Simulation summary

We ran DFT (r2SCAN) on a Ga DB backed by three N atoms near the interface of SiO2 with the polar faces of Al0.25Ga0.75N (0.6 Å into the Al0.25Ga0.75N from interface 1, the metal face, (0001), of Al0.25Ga0.75N against SiO2, total charge 0, reaction: among the atoms of Ga-H + H2O, a step that breaks Ga-H, Ga-O and O-H and forms Al-O, Ga-O and H-H) (remark: one path at one site in one model; may include a change elsewhere in the stack; not checked against measurements) and found that its energy of the reaction's starting structure, taking the isolated uncharged passivated site plus H2O in vacuum as zero is -1.55 eV and its EFS relative to isolated neutral passivated site + H2O(g) is -0.62 eV.

We ran RPBE on a Si dangling bond (backed by two Si and one O) near the interface of HfSiO4 on Si(001) (0.6 Å into the Si from interface 2, the lower (001) face of Si against HfSiO4, total charge 0, reaction: Si-F + H2O → Si-OH + HF) (remark: one path at one site in one model; not checked against measurements) and found that its energy of the reaction's starting structure, taking the isolated uncharged passivated site plus H2O in vacuum as zero is 0.17 eV, its saddle-point energy measured from the neutral passivated site and a gas-phase H2O molecule at infinite separation is 1.88 eV and its EFS relative to isolated neutral passivated site + H2O(g) is 0.92 eV.

We ran RPBE on a Si dangling bond (backed by two Si and one Ge, a model of the Pb1 centre) near the interface of SiO2 on fully strained Si0.75Ge0.25(001) (a∥ = a_Si) (1.0 Å into the Si0.75Ge0.25 from interface 1, total charge 0, reaction: Si-F + H2O → Si-OH + HF) (remark: one path at one site in one model; not checked against measurements) and found that its energy of the reaction's starting structure, taking the isolated uncharged passivated site plus H2O in vacuum as zero is 0.53 eV and its EFS relative to isolated neutral passivated site + H2O(g) is 0.86 eV.

When a Si dangling bond (backed by three Si, a centre of the Pb family) near the interface of interface between SiO2 and Si(001) in model 3 (0.9 Å into the Si from interface 1, total charge 0, reaction: Si-H + H2O → Si-OH + H2) is calculated with DFT (r2SCAN) (remark: one path at one site in one model; the reactants have a lower arrangement; not checked against measurements), the energy of the reaction's starting structure, taking the isolated uncharged passivated site plus H2O in vacuum as zero is 0.04 eV.